First-principles data

## dimerized Si(100) (2×1) fully covered by OH/H pairs, one per dimer, with the OH groups in line along one side of the row, Cl atom (in Cl3Hf; bonded to Hf; one of 3 alike) of the adsorbed product of the step O-H* + HfCl4 → O-HfCl3* + HCl, surface coverage 0.85 nm⁻²
PBEsol ΔSCF on r2SCAN+rVV10 geometries results
remark: its lab check passed, but had no case like this; the product may have lower forms
binding energy E_b of the chlorine 2p3/2 level with respect to the vacuum level of the surface without adsorbates (calibrated to one measured line): 203.60 eV

## gas-phase reaction Ru(nacnac)3 → Ru(nacnac)2 + nacnac, nacnac: N,N'-dimethyl-2,4-pentanediiminato
ωB97M-V//PBE0-D3(BJ) results
remark: not checked against measurements; a ground state's spin is unsure
BDE_298: 334.3 kJ/mol
Gibbs free energy change of the reaction at 298 K and 1 bar: 257 kJ/mol
Gibbs free energy change of the reaction at 500 K and 1 bar: 205 kJ/mol
Gibbs free energy change of the reaction at 700 K and 1 bar: 154 kJ/mol

## hexagonal lanthanum oxide (#164), point defect H_i, charge 0, spin 1/2, about D3d symmetry, nucleus: O with 4 La at 2.35 to 2.44 Å and 1 H at 2.47 Å, 2.47 Å from the atom with the most spin, mean of 6 alike
DD-PBE0 on HSE06 geometries results
remark: this charge is never the stable one
isotropic ¹⁷O hyperfine constant A_iso: -11.3 MHz
¹⁷O axial hyperfine parameter b with A∥ = a + 2b: -9.67 MHz
¹⁷O C_Q: -0.47 MHz
spin-up minus spin-down electron count in the atom's Voronoi cell: 0.054 electrons

## gaseous MoO2(OC6H5)Br
ωB97X-D3(BJ) results
μ_tot: 3.40 D

## gas-phase dissociative ionization e⁻ + 4-CF3C6H4NH2 → C7H6F2N⁺ (SMILES Nc1ccc([C](F)F)cc1) + F + 2 e⁻, parent molecule: 4-(trifluoromethyl)aniline
PBE0-D3(BJ)//ωB97X-D3(BJ) results
thermochemical reaction threshold ΔE(0 K): 10.90 eV

## Si dangling bond (backed by three O) with added CH3 near the interface of SiO2 on Si(001), 3.1 Å from interface 1 on the amorphous SiO2 side
DFT-HSE06 results
remark: one site in one model
total spin magnetic moment (q = 0): 0.00 μ_B

## amorphous InGaZnO4 of low density (5.53 g/cm³), O atom (bonded to 1 In, 1 Ga and 2 Zn at 2.00 to 2.15 Å), defect-free, quenched sample 5
DFT-r2SCAN results
remark: such values missed their lab check; a learned potential made the glass
¹⁷O quadrupole coupling constant (C_Q): 2.57 MHz
EFG asymmetry parameter η: 0.29

## (2×2)-O/Ru(0001) (0.25 ML, hcp hollow), C atom (bonded to 3 H and Si; one of 2 alike) of intact adsorbed SiMe2Cl2, surface coverage 0.99 nm⁻²
RPBE ΔSCF on r2SCAN+rVV10 geometries results
remark: its lab check passed, but had no case like this; at best metastable, as a reacted form is lower
C 1s core-level binding energy (CLBE, Fermi-level reference, aligned to one measured peak): 284.49 eV

## gaseous MoO2(NH2), name: amidodioxomolybdenum
r2SCAN-D4//ωB97X-D3(BJ) results
remark: not checked against measurements
IE_v: 8.72 eV
first adiabatic ionization energy: 8.43 eV
EA_v: 1.20 eV
adiabatic electron affinity E_ea: 1.39 eV
VDE of the anion: 1.41 eV

## gas-phase dissociative electron attachment e⁻ + W(CO)5(CNMe) → W(CO)5 + CNMe⁻ (as loosely held pieces), CNMe: methyl isocyanide
B2GP-PLYP-D3(BJ)//ωB97X-D3(BJ) results
remark: not checked against measurements
thermochemical reaction threshold ΔE(0 K): 2.50 eV

## the aqueous cleavage of the Si-Si bond of Si(OSiH3)(SiH3)(OH)-SiH3 (a cluster model of silicon with oxygen) by water, 3 further explicit waters, in pure water, associative path
ωB97M-V/C-PCM//B3LYP-D4 results
remark: this method missed its lab check; the change with temperature is unreliable
log10 k (Eyring, per bond, k in s⁻¹, 80 °C, pure water): -3.0
log10 k (Eyring, per bond, k in s⁻¹, 160 °C, pure water): -1.7

## tetragonal BaNi2P4 (#139), after r2SCAN structural relaxation
DFT-HSE06 results
mean Fermi velocity v_F: 6.14 ×10⁵ m/s

## Gd/Ta co-substituted HfO2 (monoclinic, P21/c) with cation fractions of 6.25% and 6.25%, respectively, cell and ions relaxed to zero stress, single Hf28Gd2Ta2O64 SQS cell
DFT-HSE06 results
mean static k value at fixed strain: 17.8
lowest eigenvalue of the clamped static dielectric tensor: 14.8
intermediate principal static dielectric constant (strain-clamped): 18.4
highest principal component of the static clamped-strain permittivity: 20.2

## hydroxylated m-ZrO2(-111) slab carrying 4.5 bridging OH per nm², HfCl4 adsorbed on a full inhibitor layer of acetylacetone (enol) (bound by Hacac + OH* → C5H7O2* + H2O; 3.0 per nm²), 1.33 nm² surface unit cell
transition-state theory on HSE06-D3(BJ)//r2SCAN+rVV10 results
remark: not checked against measurements; the adsorbed precursor has a lower state, perhaps behind a barrier; with estimated vibrations
log10 k_des (k_des in s⁻¹) for desorption of the intact molecule at 150 °C: 12.0
log10 k_des (k_des in s⁻¹) for desorption of the intact molecule at 250 °C: 12.8

## chlorine atom adsorbed on the Si termination of CoSi2(111), most favorable site, 2.0 Cl atoms nm⁻²
rev-vdW-DF2 results
Cl vibrational frequency (lowest of three modes, frozen lattice): 60 cm-1
Cl local vibrational mode (LVM) frequency, middle of three, host frozen: 75 cm-1
wavenumber ν̃ of the highest of three localised chlorine vibrations in a static lattice: 313 cm-1

## In-Zn-O in the amorphous phase (In:Zn at. ratio 5:1), H atom (neighbours In at 1.87 Å (which has 5 O), In at 1.99 Å (4 O); nearest O at 2.43 and 2.67 Å) at an O vacancy holding one H (charge -1; as H on metal; the missing O was bonded to 3 In; nearest metals In at 1.9 Å, In at 2.0 Å, In at 2.4 Å, In at 2.7 Å and Zn at 4.0 Å)
LAK on r2SCAN geometries results
remark: such values missed their lab check, which had only other elements; a learned potential made the glass; the structure isn't a minimum in HSE06; it may ionize in a larger cell; metals trap two of the electrons, and in HSE06 such forms are almost never as stable as charge +1
quadrupolar coupling C_Q(²H): 0.038 MHz
EFG asymmetry parameter η: 0.89